crystal  system  method  remark  result
La,Ta co-doped antipolar orthorhombic Pbca Hf₀.₅Zr₀.₅O₂ with 6.25% La and 6.25% Ta on the cation sites  unstressed, disorder represented by a single Hf₁₄Zr₁₄La₂Ta₂O₆₄ quasirandom cell  r2SCAN  not checked against measurements  calculated band gap Eg (counting any defect levels) 4.0 eV
monoclinic gallium sesquioxide  Nb atom occupying a Ga lattice site, ground-state structure at each charge state q  DD-r²SCAN  not checked against measurements  relaxation volume (charge state +1, electron reservoir at the VBM) 6.4 Å³; relaxation volume (charge state +1, electron reservoir at the CBM) 13.6 Å³